Simulation summary

bare Ru(0001), reaction Ru(tmm)(CO)3 → Ru(tmm)(CO)3* (between the inhibitors; Ru(tmm)(CO)3 = tricarbonyl(trimethylenemethane)ruthenium) at a full inhibitor layer of (dimethylamino)dimethyl(octyl)silane (bound by SiMe2(nOct)(NMe2) → SiC12H28N* + ½ H2; 1.9 per nm²), 1.57 nm² cell / r²SCAN+rVV10 (remark: not checked against measurements; the top may be a constrained point on the way into the layer) / transition-state energy (relative to the separated reactants) -0.33 eV / activation barrier (from the adsorbed state) 0.68 eV
pristine Cu(111), reaction [C3H7O]* + Ru(EtCp)2 → EtCp* + [C3H7O]Ru(EtCp) (Ru(EtCp)2 = bis(ethylcyclopentadienyl)ruthenium) at a full inhibitor layer of isopropanol (bound by iPrOH → C3H7O* + ½ H2; 3.4 per nm²), less one molecule per cell,, supercell area of 1.48 nm² / r²SCAN+rVV10 (remark: not checked against measurements; a lower path may exist; an inhibitor lifts off the surface, over an unknown barrier; from a constrained structure, not a true saddle; the true top may be higher) / transition-state energy (relative to the separated reactants) 2.35 eV / activation barrier (from the adsorbed state) 3.39 eV
clean TiN(100), reaction MoCl5 → MoCl4* + Cl* at a full inhibitor layer of octylphosphonic acid (bound by OctPO3H2 → PC8H18O3* + ½ H2; 5.0 per nm²), less one molecule per cell,, supercell area of 1.78 nm² / optB88-vdW//r²SCAN+rVV10 (remark: not checked against measurements; an unconfirmed saddle) / transition-state energy (relative to the separated reactants) -1.05 eV / shift of the transition-state energy by the inhibitor (inhibited less uninhibited surface, each at its best site) 4.02 eV
pristine Mo(110), reaction [C6H5N]H* + Ta(NtBu)(NMe2)3 → [C6H5N]Ta(NtBu)(NMe2)2* + HNMe2 (Ta(NtBu)(NMe2)3 = (tert-butylimido)tris(dimethylamido)tantalum) at a full inhibitor layer of aniline (bound by aniline → C6H6N* + ½ H2; 2.6 per nm²), supercell area of 1.54 nm² / optB88-vdW//r²SCAN+rVV10 (remark: not checked against measurements) / transition-state energy (relative to the separated reactants) 0.50 eV / activation barrier (from the adsorbed state) 1.62 eV / reaction energy (from the separated reactants to the adsorbed products) -0.40 eV / reaction energy (from the separated reactants to the separated products) -0.42 eV
pristine Pt(111), reaction Ru(tmm)(CO)3 → C7H5O3Ru* + H* (by C-H scission; Ru(tmm)(CO)3 = tricarbonyl(trimethylenemethane)ruthenium) at a full inhibitor layer of butylphosphonic acid (bound by BuPO3H2 → PC4H10O3* + ½ H2; 4.8 per nm²), less one molecule per cell,, supercell area of 1.67 nm² / r²SCAN+rVV10 (remark: not checked against measurements; an unconfirmed saddle; the reference layer relaxed to a lower form) / transition-state energy (relative to the separated reactants) 0.43 eV / activation barrier (from the adsorbed state) 1.20 eV / shift of the transition-state energy by the inhibitor (inhibited less uninhibited surface, each at its best site) 3.46 eV
amorphous Al$_{2}$O$_{3}$ surface with an OH density of 7.2 nm⁻², reaction O-[C3H9Si]* + InCp → O-In* + [C3H9Si]C5H5 (InCp = (cyclopentadienyl)indium) at a full inhibitor layer of (dimethylamino)trimethylsilane (bound by SiMe3(NMe2) + H* → SiC3H9* + C2H7N; 2.7 per nm²), supercell area of 1.11 nm² / HSE06-D3(BJ)//r²SCAN+rVV10 (remark: not checked against measurements; an unconfirmed saddle; one patch of a glass that a learned potential made; the slab has a lower form) / transition-state energy (relative to the separated reactants) 1.89 eV / activation barrier (from the adsorbed state) 2.55 eV
amorphous SiO$_{2}$ surface with an OH density of 4.1 nm⁻², reaction O-[C3H9Si]* + SiH2I2 → O-SiH2I* + [C3H9Si]I at a full inhibitor layer of (dimethylamino)trimethylsilane (bound by SiMe3(NMe2) + H* → SiC3H9* + C2H7N; 2.8 per nm²), supercell area of 1.45 nm² / r²SCAN+rVV10 (remark: not checked against measurements; one patch of a glass that a learned potential made; the slab has a lower form) / transition-state energy (relative to the separated reactants) 1.92 eV / activation barrier (from the adsorbed state) 2.33 eV / reaction energy (from the separated reactants to the adsorbed products) -0.07 eV / reaction energy (from the separated reactants to the separated products) 0.16 eV
hydroxylated monoclinic HfO2(-111), with 2.3 terminal OH and 2.3 bridging OH per nm², reaction [C6H6N]* + HfCl4 → Cl* + [C6H6N]HfCl3 at a full inhibitor layer of aniline (bound by aniline + OH* → C6H6N* + H2O; 4.6 per nm²), less one molecule per cell,, 1.31 nm² cell / HSE06-D3(BJ)//r²SCAN+rVV10 (remark: not checked against measurements; from a constrained structure, not a true saddle; the top may be a constrained point on the way into the layer) / transition-state energy (relative to the separated reactants) -0.44 eV / activation barrier (from the adsorbed state) 0.35 eV
amorphous MoO3 with 4.1 OH per nm² (a model of molybdenum's native oxide), reaction [C6H5N]H* + Ru(EtCp)2 → [C6H5N]Ru(EtCp)* + EtCpH (Ru(EtCp)2 = bis(ethylcyclopentadienyl)ruthenium) at a full inhibitor layer of aniline (bound by aniline + OH* → C6H6N* + H2O; 2.7 per nm²), less one molecule per cell,, 1.46 nm² cell / rev-vdW-DF2//r²SCAN+rVV10 (remark: not checked against measurements; one patch of a glass that a learned potential made) / transition-state energy (relative to the separated reactants) 1.45 eV / activation barrier (from the adsorbed state) 2.29 eV / reaction energy (from the separated reactants to the adsorbed products) 0.52 eV
Si(100)-(2×1), with one OH and one H on each dimer, and every OH on the same side of the row, reaction O-[C3H9Si]* + Hf(NMe2)4 → O-Hf(NMe2)3* + [C3H9Si]NMe2 (Hf(NMe2)4 = tetrakis(dimethylamido)hafnium) at a full inhibitor layer of (dimethylamino)trimethylsilane (bound by SiMe3(NMe2) + H* → SiC3H9* + C2H7N; 3.4 per nm²), 1.18 nm² cell / r²SCAN+rVV10 (remark: not checked against measurements; from a constrained structure, not a true saddle) / transition-state energy (relative to the separated reactants) 3.73 eV / activation barrier (from the adsorbed state) 4.31 eV
(0001) surface of wurtzite CoO bearing 5.7 bridging OH groups per square nanometre, representing cobalt native oxide, reaction Ru(tmm)(CO)3 → Ru(tmm)(CO)2* + CO (Ru(tmm)(CO)3 = tricarbonyl(trimethylenemethane)ruthenium) at a full inhibitor layer of 3-hexyne (bound by hexyne + H* → C6H11*; 2.8 per nm²), supercell area of 1.40 nm² / rev-vdW-DF2//r²SCAN+rVV10 (remark: not checked against measurements; from a constrained structure, not a true saddle; this method nearly closes the oxide's gap) / transition-state energy (relative to the separated reactants) 3.91 eV / activation barrier (from the adsorbed state) 4.22 eV / shift of the transition-state energy by the inhibitor (inhibited less uninhibited surface, each at its best site) 3.00 eV
clean NiAl(110), reaction Ru(EtCp)2 → C14H17Ru* + H* (by C-H scission; Ru(EtCp)2 = bis(ethylcyclopentadienyl)ruthenium) at a full inhibitor layer of butanethiol (bound by BuSH → C4H9S* + ½ H2; 6.5 per nm²), supercell area of 0.92 nm² / rev-vdW-DF2//r²SCAN+rVV10 (remark: not checked against measurements; a surface atom is drawn up, over an unknown barrier; an inhibitor lifts off the surface, over an unknown barrier; from a constrained structure, not a true saddle; includes a rearrangement of the surface; its electronic state is in doubt) / transition-state energy (relative to the separated reactants) 2.73 eV / shift of the transition-state energy by the inhibitor (inhibited less uninhibited surface, each at its best site) 2.71 eV
NH$_{2}$/OH/NH-terminated amorphous Si$_{2}$N$_{2}$O (1.7, 3.4 and 3.4 groups/nm², respectively), reaction O-[C3H9Si]* + Hf(NMe2)4 → O-Hf(NMe2)3* + [C3H9Si]NMe2 (Hf(NMe2)4 = tetrakis(dimethylamido)hafnium) at a full inhibitor layer of (dimethylamino)trimethylsilane (bound by SiMe3(NMe2) + H* → SiC3H9* + C2H7N; 2.5 per nm²), supercell area of 1.18 nm² / optB88-vdW//r²SCAN+rVV10 (remark: not checked against measurements; an unconfirmed saddle; its edge-sharing tetrahedra may be unusually reactive; one patch of a glass that a learned potential made; the slab has a lower form) / transition-state energy (relative to the separated reactants) 1.64 eV / activation barrier (from the adsorbed state) 2.57 eV
pristine W(110), reaction [C5H14NSi]* + Y(MeCp)3 → MeCp* + [C5H14NSi]Y(MeCp)2* (Y(MeCp)3 = tris(methylcyclopentadienyl)yttrium) at a full inhibitor layer of (dimethylamino)trimethylsilane (bound by SiMe3(NMe2) → SiC5H14N* + ½ H2; 2.0 per nm²), supercell area of 1.48 nm² / optB88-vdW//r²SCAN+rVV10 (remark: not checked against measurements; from a constrained structure, not a true saddle) / transition-state energy (relative to the separated reactants) 0.93 eV / activation barrier (from the adsorbed state) 1.92 eV
(0001)-oriented wurtzite ZnO with a hydroxyl-terminated surface carrying 5.6 bridged OH groups/nm², reaction O-H* + HfCl4 → O-HfCl3* + HCl at a full inhibitor layer of (dimethylamino)trimethylsilane (bound by SiMe3(NMe2) + H* → SiC3H9* + C2H7N; 2.8 per nm²), less one molecule per cell,, supercell area of 1.44 nm² / ωB97M-V//r²SCAN+rVV10 (remark: not checked against measurements; from a constrained structure, not a true saddle; the polar slab has an unscreened field; the products lie above the transition state) / transition-state energy (relative to the separated reactants) -2.75 eV / shift of the transition-state energy by the inhibitor (inhibited less uninhibited surface, each at its best site) 0.15 eV
Ge(100)-(2×1), with one H on each dimer atom, reaction Ge-H* + MoF6 → Ge-MoF5* + HF, 1.28 nm² cell / HSE06-D3(BJ)//r²SCAN+rVV10 (remark: r2SCAN+rVV10 missed its lab check on barriers; the path was followed in a higher electronic state) / transition-state energy (relative to the separated reactants) 0.79 eV
pristine cubic TaN(100), distorted, reaction [C2H5O]* + HfCl4 → Cl* + [C2H5O]HfCl3 at a full inhibitor layer of ethanol (bound by EtOH → C2H5O* + ½ H2; 7.8 per nm²), supercell area of 1.54 nm² / rev-vdW-DF2//r²SCAN+rVV10 (remark: not checked against measurements; a structure isn't fully relaxed; from a constrained structure, not a true saddle; its electronic state is in doubt; the ideal slab's distortion is peculiar to this cell) / transition-state energy (relative to the separated reactants) 4.62 eV / activation barrier (from the adsorbed state) 4.93 eV
hexagonal La$_{2}$O$_{3}$(0001) surface with a hydroxyl density of 10.0 OH/nm², reaction [C6H6N]* + Ru(EtCp)2 → EtCp* + [C6H6N]Ru(EtCp) (Ru(EtCp)2 = bis(ethylcyclopentadienyl)ruthenium) at a full inhibitor layer of aniline (bound by aniline + OH* → C6H6N* + H2O; 3.3 per nm²), supercell area of 1.20 nm² / ωB97M-V//r²SCAN+rVV10 (remark: not checked against measurements; from a constrained structure, not a true saddle; the slab has a lower form; the surface has many forms, and lower ones may exist) / transition-state energy (relative to the separated reactants) 4.92 eV / activation barrier (from the adsorbed state) 5.84 eV